Relaxed structures from a DFT study of Mn on Si's site at the Frank partial of interstitial type in Si (Fd-3m)

They can include metastable forms and reference structures, such as a clean host or a free molecule. Learned potentials proposed many of the starting structures, and made any amorphous part.

The defect in the dipole's cell (MnSi623, charge -1, net moment 4 μB), relaxed in r2SCAN:
624
Lattice="20.0514 -20.3168 -0.0005 20.2121 20.3168 -0.0013 0 0 15.3992" pbc="T T T"
Si 25.354 -12.395 0.02
Si 18.642 -9.756 0.022
Si 14.11 -9.156 0.012
Si 20.892 -9.011 0.039
Si 14.135 -6.763 0.047
Si 30.062 3.999 0.021
Si 30.034 6.457 0.017
Si 25.576 6.768 0.043
Si 18.804 9.023 0.036
Si 25.595 9.162 0.005
Si 21.055 9.769 0.017
Si 14.335 12.404 0.015
Si 25.371 -10.051 0.054
Si 27.656 -9.521 0.095
Si 27.655 -7.139 0.105
Si 20.92 -6.66 0.075
Si 29.918 -6.557 0.109
Si 23.199 -5.974 0.09
Si 16.368 -5.891 0.068
Si 29.942 -4.161 0.131
Si 23.246 -3.599 0.126
Si 16.385 -3.511 0.116
Si 25.53 -2.89 0.143
Si 11.803 -2.806 0.122
Si 18.663 -2.735 0.122
Si 21.047 2.747 0.121
Si 27.923 2.78 0.111
Si 23.328 3.521 0.11
Si 16.457 3.607 0.134
Si 23.34 5.901 0.064
Si 16.5 5.983 0.095
Si 9.777 6.561 0.127
Si 18.78 6.671 0.074
Si 12.042 7.145 0.113
Si 12.039 9.527 0.093
Si 14.324 10.06 0.053
Si 25.501 -0.471 0.238
Si 18.717 -0.363 0.185
Si 20.994 0.376 0.18
Si 14.17 2.899 0.164
Si 9.757 4.164 0.175
Si 27.77 0.288 0.316
Si 14.179 0.479 0.278
Si 11.918 -0.291 0.426
Mn 30.842 1.406 1.304
Si 8.297 -1.341 1.474
Si 6.009 -1.14 1.601
Si 35.742 -1.872 1.745
Si 33.616 -1.002 1.662
Si 5.943 1.122 1.658
Si 33.218 1.281 1.688
Si 3.831 1.953 1.743
Si 37.775 1.981 1.738
Si 22.08 18.347 1.735
Si 19.716 -19.145 1.755
Si 17.553 -15.992 1.847
Si 6.395 -4.777 1.842
Si 8.511 -3.637 1.843
Si 22.131 16.004 1.836
Si 19.933 19.161 1.754
Si 24.114 -16.065 1.872
Si 19.75 -15.201 1.862
Si 26.44 -13.254 1.943
Si 13.092 -13.149 1.896
Si 19.749 -12.867 1.904
Si 15.273 -12.201 1.904
Si 21.987 -12.139 1.921
Si 15.275 -9.849 1.935
Si 10.807 -9.571 1.9
Si 10.866 -7.194 1.892
Si 33.317 -4.728 1.893
Si 35.595 -4.192 1.867
Si 6.359 4.737 1.899
Si 33.378 4.859 1.873
Si 28.847 7.184 1.901
Si 22.205 9.026 1.944
Si 28.905 9.567 1.893
Si 24.437 9.877 1.925
Si 17.706 12.161 1.916
Si 24.444 12.237 1.887
Si 19.943 12.886 1.896
Si 26.629 13.211 1.869
Si 13.249 13.263 1.941
Si 19.933 15.219 1.854
Si 28.74 -10.441 2.023
Si 22.014 -9.801 1.96
Si 24.293 -9.17 1.98
Si 17.503 -9.005 1.951
Si 30.998 -7.49 2.022
Si 24.325 -6.801 2.01
Si 17.521 -6.645 1.989
Si 26.611 -6.172 2.03
Si 12.979 -6.019 1.974
Si 19.783 -5.877 2.004
Si 12.974 -3.586 2.036
Si 19.818 -3.514 2.042
Si 15.232 -2.728 2.048
Si 24.487 2.735 2.04
Si 19.892 3.53 2.041
Si 26.751 3.583 2.024
Si 31.372 3.622 1.995
Si 19.924 5.894 2.001
Si 26.733 6.018 1.968
Si 13.11 6.211 2.042
Si 22.188 6.664 1.983
Si 15.391 6.83 2.016
Si 8.693 7.497 2.037
Si 15.413 9.193 1.98
Si 17.688 9.824 1.957
Si 10.954 10.447 2.02
Si 26.672 -3.749 2.055
Si 28.965 -3.076 2.073
Si 22.106 -2.788 2.054
Si 22.138 -0.413 2.112
Si 17.577 0.426 2.118
Si 17.603 2.802 2.061
Si 10.793 3.157 2.135
Si 13.072 3.803 2.079
Si 15.31 -0.334 2.175
Si 24.407 0.341 2.156
Si 28.969 -0.573 2.259
Si 10.876 0.72 2.427
Si 8.822 -0.069 3.336
Si 31.018 0.253 3.358
Si 5.032 -1.933 3.548
Si 34.558 1.945 3.51
Si 32.516 -1.573 3.619
Si 2.876 -1.162 3.65
Si 36.731 1.186 3.632
Si 7.145 1.593 3.578
Si 20.739 -18.343 3.683
Si 36.815 -1.127 3.655
Si 2.827 1.152 3.666
Si 18.904 18.363 3.675
Si 20.826 -16 3.781
Si 23.044 -15.264 3.8
Si 16.48 -15.219 3.788
Si 16.429 -12.895 3.824
Si 23.076 -12.949 3.843
Si 18.642 -12.092 3.835
Si 11.953 -10.212 3.832
Si 9.715 -6.541 3.806
Si 5.189 -4.223 3.757
Si 9.737 -4.152 3.791
Si 32.243 -3.865 3.821
Si 7.443 3.878 3.82
Si 29.998 4.191 3.819
Si 34.531 4.236 3.792
Si 29.992 6.574 3.83
Si 32.116 7.745 3.82
Si 27.754 10.231 3.818
Si 21.058 12.111 3.824
Si 27.802 12.598 3.797
Si 23.274 12.913 3.808
Si 16.612 12.975 3.832
Si 23.231 15.237 3.766
Si 16.631 15.295 3.783
Si 18.852 16.019 3.772
Si 25.356 -12.391 3.868
Si 25.374 -10.047 3.903
Si 18.649 -9.75 3.872
Si 27.658 -9.515 3.942
Si 14.112 -9.146 3.862
Si 20.899 -9.004 3.888
Si 14.135 -6.756 3.898
Si 20.928 -6.653 3.923
Si 23.209 -5.965 3.939
Si 16.369 -5.888 3.918
Si 23.339 5.903 3.911
Si 16.5 5.983 3.944
Si 18.78 6.671 3.923
Si 25.574 6.77 3.887
Si 18.805 9.023 3.884
Si 25.595 9.163 3.851
Si 12.039 9.528 3.942
Si 21.055 9.769 3.865
Si 14.324 10.059 3.902
Si 14.337 12.402 3.863
Si 27.657 -7.13 3.952
Si 29.916 -6.54 3.954
Si 29.932 -4.135 3.984
Si 23.26 -3.589 3.971
Si 16.386 -3.509 3.966
Si 25.553 -2.881 3.99
Si 11.803 -2.806 3.971
Si 18.664 -2.733 3.971
Si 18.718 -0.363 4.034
Si 20.995 0.377 4.027
Si 21.048 2.748 3.968
Si 27.935 2.83 3.959
Si 14.169 2.899 4.013
Si 23.328 3.523 3.955
Si 16.457 3.607 3.983
Si 9.756 4.164 4.025
Si 9.777 6.561 3.977
Si 12.041 7.145 3.963
Si 25.589 -0.465 4.084
Si 14.177 0.479 4.127
Si 27.878 0.316 4.188
Si 11.916 -0.291 4.276
Si 8.296 -1.341 5.325
Si 31.449 1.421 5.388
Si 6.008 -1.141 5.451
Si 33.741 -1.088 5.532
Si 5.941 1.121 5.508
Si 33.725 1.177 5.492
Si 19.709 -19.143 5.596
Si 35.843 -1.936 5.592
Si 3.83 1.953 5.592
Si 37.767 1.985 5.572
Si 22.074 18.348 5.581
Si 19.923 19.16 5.597
Si 24.114 -16.064 5.722
Si 17.564 -15.99 5.705
Si 19.758 -15.202 5.715
Si 13.08 -13.181 5.738
Si 10.863 -7.186 5.745
Si 6.396 -4.777 5.691
Si 33.334 -4.726 5.743
Si 35.627 -4.237 5.718
Si 8.511 -3.637 5.693
Si 31.203 3.702 5.738
Si 6.359 4.737 5.748
Si 33.319 4.814 5.713
Si 24.445 12.237 5.737
Si 19.945 12.885 5.745
Si 26.63 13.211 5.719
Si 19.935 15.217 5.7
Si 22.132 16.005 5.685
Si 26.44 -13.253 5.792
Si 19.751 -12.869 5.755
Si 15.263 -12.212 5.751
Si 21.987 -12.143 5.772
Si 15.27 -9.856 5.784
Si 22.01 -9.807 5.81
Si 10.805 -9.56 5.755
Si 24.286 -9.181 5.83
Si 17.5 -9.008 5.8
Si 17.521 -6.646 5.838
Si 12.978 -6.016 5.826
Si 26.728 6.037 5.821
Si 22.188 6.664 5.832
Si 28.835 7.217 5.759
Si 22.206 9.027 5.793
Si 15.414 9.193 5.829
Si 28.895 9.59 5.751
Si 17.689 9.826 5.804
Si 24.438 9.877 5.774
Si 17.707 12.164 5.76
Si 13.253 13.264 5.787
Si 28.741 -10.437 5.871
Si 31 -7.482 5.868
Si 24.31 -6.817 5.861
Si 26.591 -6.199 5.882
Si 19.784 -5.876 5.852
Si 26.632 -3.791 5.912
Si 12.972 -3.584 5.887
Si 19.821 -3.513 5.889
Si 22.112 -2.786 5.899
Si 15.231 -2.727 5.898
Si 22.154 -0.41 5.947
Si 24.486 2.743 5.884
Si 17.603 2.802 5.91
Si 19.892 3.53 5.889
Si 26.744 3.604 5.871
Si 13.072 3.803 5.929
Si 19.924 5.894 5.85
Si 13.11 6.21 5.891
Si 15.392 6.829 5.865
Si 8.693 7.498 5.886
Si 10.955 10.452 5.867
Si 28.908 -3.142 5.953
Si 15.309 -0.333 6.024
Si 24.432 0.347 5.983
Si 17.576 0.426 5.965
Si 10.792 3.157 5.985
Si 28.836 -0.702 6.224
Si 10.872 0.719 6.278
Si 8.817 -0.068 7.189
Si 30.868 0.077 7.173
Si 5.03 -1.936 7.397
Si 32.541 -1.58 7.444
Si 7.136 1.592 7.432
Si 34.674 1.959 7.446
Si 20.732 -18.345 7.531
Si 2.874 -1.164 7.497
Si 36.84 -1.137 7.52
Si 2.822 1.151 7.514
Si 36.818 1.178 7.517
Si 18.924 18.356 7.534
Si 20.829 -16.003 7.634
Si 16.468 -15.215 7.633
Si 5.191 -4.228 7.609
Si 9.735 -4.149 7.644
Si 34.512 4.248 7.63
Si 23.232 15.236 7.615
Si 16.645 15.276 7.645
Si 18.862 16.013 7.625
Si 23.046 -15.266 7.652
Si 23.075 -12.952 7.694
Si 16.427 -12.894 7.672
Si 25.355 -12.394 7.718
Si 18.641 -12.093 7.684
Si 11.952 -10.22 7.679
Si 18.646 -9.752 7.722
Si 14.11 -9.15 7.711
Si 20.895 -9.008 7.738
Si 14.134 -6.759 7.747
Si 9.714 -6.537 7.661
Si 32.25 -3.869 7.662
Si 7.441 3.877 7.67
Si 29.956 4.184 7.669
Si 29.983 6.568 7.675
Si 25.57 6.776 7.742
Si 32.113 7.735 7.663
Si 18.806 9.024 7.732
Si 25.592 9.169 7.705
Si 21.057 9.768 7.715
Si 27.748 10.243 7.678
Si 21.06 12.11 7.674
Si 14.338 12.402 7.712
Si 27.799 12.607 7.653
Si 23.276 12.912 7.659
Si 16.618 12.962 7.687
Si 25.372 -10.051 7.753
Si 27.657 -9.521 7.793
Si 27.655 -7.139 7.804
Si 20.922 -6.657 7.774
Si 29.919 -6.555 7.81
Si 23.201 -5.972 7.789
Si 16.368 -5.89 7.767
Si 29.937 -4.159 7.845
Si 23.246 -3.596 7.824
Si 16.386 -3.51 7.814
Si 25.532 -2.89 7.845
Si 11.802 -2.805 7.822
Si 18.665 -2.734 7.818
Si 21.046 2.749 7.816
Si 27.9 2.821 7.81
Si 23.325 3.524 7.804
Si 16.458 3.607 7.833
Si 23.337 5.905 7.762
Si 16.502 5.982 7.793
Si 9.776 6.561 7.826
Si 18.782 6.672 7.772
Si 12.041 7.145 7.811
Si 12.039 9.527 7.789
Si 14.324 10.058 7.751
Si 25.527 -0.468 7.95
Si 18.721 -0.363 7.877
Si 21 0.377 7.866
Si 14.17 2.899 7.863
Si 9.755 4.163 7.874
Si 14.177 0.479 7.976
Si 11.916 -0.291 8.126
Si 27.785 0.302 8.074
Si 31.386 1.358 9.147
Si 8.29 -1.341 9.177
Si 6.002 -1.141 9.303
Si 33.668 1.155 9.326
Si 35.84 -1.941 9.444
Si 33.732 -1.108 9.379
Si 5.928 1.121 9.362
Si 3.812 1.95 9.45
Si 22.085 18.346 9.435
Si 19.739 -19.146 9.466
Si 6.395 -4.78 9.549
Si 8.509 -3.637 9.546
Si 37.807 1.986 9.458
Si 22.137 16.003 9.536
Si 19.939 19.159 9.455
Si 24.113 -16.068 9.574
Si 17.557 -15.989 9.551
Si 19.752 -15.202 9.563
Si 26.438 -13.256 9.643
Si 13.071 -13.198 9.583
Si 19.748 -12.871 9.605
Si 15.254 -12.222 9.599
Si 21.984 -12.146 9.622
Si 15.264 -9.864 9.633
Si 10.806 -9.567 9.604
Si 17.494 -9.014 9.65
Si 10.864 -7.191 9.595
Si 33.33 -4.731 9.59
Si 35.625 -4.242 9.566
Si 31.187 3.647 9.556
Si 6.358 4.735 9.598
Si 33.299 4.792 9.558
Si 28.834 7.209 9.61
Si 22.206 9.028 9.646
Si 28.895 9.583 9.604
Si 24.438 9.878 9.63
Si 17.711 12.156 9.614
Si 24.444 12.237 9.591
Si 19.947 12.882 9.596
Si 26.632 13.207 9.58
Si 13.253 13.259 9.635
Si 19.941 15.214 9.553
Si 28.739 -10.444 9.721
Si 22.006 -9.811 9.66
Si 24.282 -9.187 9.68
Si 31.001 -7.497 9.719
Si 24.304 -6.824 9.711
Si 17.515 -6.651 9.688
Si 26.584 -6.209 9.732
Si 12.978 -6.019 9.676
Si 19.777 -5.882 9.702
Si 12.973 -3.586 9.736
Si 19.811 -3.518 9.74
Si 15.232 -2.728 9.747
Si 24.471 2.738 9.739
Si 19.893 3.531 9.74
Si 26.728 3.596 9.727
Si 19.925 5.896 9.702
Si 26.723 6.031 9.672
Si 13.11 6.21 9.74
Si 22.19 6.665 9.685
Si 15.392 6.827 9.714
Si 8.691 7.494 9.736
Si 15.415 9.19 9.677
Si 17.691 9.82 9.656
Si 10.955 10.442 9.718
Si 26.62 -3.804 9.759
Si 28.897 -3.16 9.8
Si 22.098 -2.791 9.751
Si 22.123 -0.415 9.803
Si 24.385 0.342 9.845
Si 17.578 0.426 9.811
Si 17.604 2.802 9.76
Si 10.793 3.157 9.834
Si 13.072 3.803 9.778
Si 15.31 -0.334 9.871
Si 28.81 -0.723 10.066
Si 10.875 0.719 10.127
Si 8.82 -0.067 11.035
Si 30.852 0.071 10.984
Si 5.027 -1.932 11.252
Si 32.525 -1.586 11.291
Si 7.141 1.593 11.276
Si 34.621 1.941 11.288
Si 20.72 -18.347 11.413
Si 2.869 -1.163 11.357
Si 36.841 -1.138 11.367
Si 2.813 1.151 11.383
Si 36.779 1.176 11.364
Si 18.925 18.357 11.384
Si 20.824 -16.004 11.484
Si 23.042 -15.268 11.501
Si 16.457 -15.223 11.479
Si 23.071 -12.954 11.544
Si 16.419 -12.901 11.52
Si 18.634 -12.098 11.533
Si 11.952 -10.229 11.529
Si 9.716 -6.543 11.512
Si 5.187 -4.222 11.461
Si 9.737 -4.153 11.493
Si 32.243 -3.875 11.509
Si 7.442 3.878 11.52
Si 29.963 4.149 11.507
Si 34.501 4.234 11.473
Si 29.992 6.538 11.518
Si 32.112 7.724 11.511
Si 27.762 10.216 11.544
Si 21.057 12.111 11.527
Si 27.806 12.588 11.512
Si 23.273 12.914 11.512
Si 16.619 12.96 11.536
Si 23.229 15.237 11.471
Si 16.647 15.274 11.492
Si 18.862 16.013 11.473
Si 25.352 -12.398 11.568
Si 25.368 -10.055 11.603
Si 18.641 -9.757 11.571
Si 27.653 -9.527 11.643
Si 14.108 -9.155 11.562
Si 20.89 -9.013 11.588
Si 14.133 -6.763 11.597
Si 20.916 -6.663 11.623
Si 23.194 -5.979 11.639
Si 16.366 -5.892 11.617
Si 23.34 5.904 11.616
Si 16.501 5.983 11.644
Si 18.781 6.672 11.624
Si 25.577 6.77 11.599
Si 18.804 9.025 11.587
Si 25.596 9.162 11.559
Si 12.04 9.525 11.641
Si 21.055 9.769 11.567
Si 14.326 10.053 11.599
Si 14.341 12.395 11.559
Si 27.649 -7.147 11.653
Si 29.915 -6.569 11.656
Si 29.93 -4.178 11.686
Si 23.235 -3.604 11.672
Si 16.384 -3.513 11.665
Si 25.519 -2.904 11.693
Si 11.804 -2.807 11.672
Si 18.662 -2.736 11.671
Si 18.711 -0.364 11.73
Si 20.983 0.377 11.722
Si 21.044 2.749 11.67
Si 27.897 2.801 11.655
Si 14.17 2.899 11.713
Si 23.324 3.524 11.661
Si 16.458 3.607 11.683
Si 9.756 4.163 11.725
Si 9.776 6.56 11.677
Si 12.041 7.143 11.662
Si 25.499 -0.483 11.792
Si 14.18 0.479 11.826
Si 27.75 0.277 11.906
Si 11.919 -0.291 11.975
Si 8.297 -1.34 13.024
Si 31.341 1.291 12.989
Si 6.01 -1.139 13.152
Si 33.732 -1.113 13.22
Si 5.945 1.122 13.21
Si 33.63 1.149 13.19
Si 19.677 -19.144 13.333
Si 35.84 -1.94 13.289
Si 3.834 1.952 13.297
Si 37.722 1.978 13.335
Si 22.07 18.35 13.292
Si 19.918 19.161 13.315
Si 24.113 -16.064 13.423
Si 17.548 -15.995 13.398
Si 19.745 -15.208 13.412
Si 13.067 -13.212 13.432
Si 15.249 -12.228 13.448
Si 10.866 -7.199 13.446
Si 6.395 -4.776 13.394
Si 33.336 -4.743 13.427
Si 35.627 -4.241 13.411
Si 8.511 -3.636 13.394
Si 31.196 3.589 13.393
Si 6.359 4.737 13.449
Si 33.293 4.776 13.405
Si 24.444 12.236 13.44
Si 19.943 12.886 13.448
Si 26.628 13.213 13.423
Si 19.932 15.218 13.408
Si 22.128 16.007 13.389
Si 26.439 -13.254 13.493
Si 19.742 -12.876 13.454
Si 21.978 -12.152 13.471
Si 15.263 -9.868 13.483
Si 22 -9.817 13.509
Si 10.807 -9.577 13.455
Si 24.275 -9.196 13.53
Si 17.493 -9.016 13.5
Si 17.515 -6.653 13.538
Si 12.978 -6.021 13.526
Si 26.737 6.017 13.527
Si 22.188 6.663 13.536
Si 28.874 7.142 13.486
Si 22.205 9.027 13.496
Si 15.413 9.193 13.53
Si 28.915 9.538 13.472
Si 17.688 9.826 13.509
Si 24.437 9.877 13.478
Si 17.705 12.165 13.471
Si 13.255 13.251 13.48
Si 28.74 -10.441 13.572
Si 31.002 -7.494 13.571
Si 24.293 -6.836 13.561
Si 26.57 -6.227 13.582
Si 19.778 -5.882 13.553
Si 26.596 -3.831 13.607
Si 12.973 -3.587 13.587
Si 19.813 -3.518 13.591
Si 28.864 -3.204 13.631
Si 22.1 -2.791 13.604
Si 15.231 -2.728 13.598
Si 24.481 2.734 13.592
Si 17.603 2.801 13.611
Si 19.892 3.529 13.592
Si 26.748 3.586 13.578
Si 13.073 3.803 13.628
Si 19.924 5.894 13.552
Si 13.11 6.21 13.591
Si 15.392 6.83 13.566
Si 8.692 7.496 13.587
Si 10.955 10.444 13.569
Si 22.118 -0.414 13.652
Si 15.31 -0.334 13.724
Si 24.379 0.341 13.693
Si 17.576 0.426 13.667
Si 10.793 3.157 13.684
Si 28.763 -0.791 13.852
Si 10.877 0.719 13.976
Si 30.77 -0.079 14.777
Si 8.824 -0.069 14.886
Si 5.032 -1.933 15.098
Si 32.512 -1.619 15.109
Si 7.148 1.594 15.128
Si 20.738 -18.344 15.238
Si 2.877 -1.162 15.201
Si 36.805 -1.133 15.23
Si 2.827 1.152 15.217
Si 34.47 1.924 15.215
Si 18.897 18.364 15.245
Si 20.824 -16.002 15.332
Si 16.458 -15.227 15.327
Si 5.188 -4.223 15.308
Si 9.737 -4.152 15.341
Si 32.258 -3.898 15.344
Si 36.668 1.178 15.252
Si 34.501 4.229 15.319
Si 27.802 12.598 15.35
Si 23.23 15.237 15.317
Si 18.849 16.019 15.327
Si 23.042 -15.265 15.351
Si 23.073 -12.951 15.393
Si 16.417 -12.903 15.369
Si 18.632 -12.099 15.383
Si 11.954 -10.235 15.379
Si 9.715 -6.541 15.358
Si 7.443 3.879 15.37
Si 32.118 7.713 15.366
Si 27.753 10.231 15.374
Si 21.057 12.111 15.376
Si 23.273 12.914 15.359
Si 16.611 12.976 15.394
Si 16.629 15.295 15.355
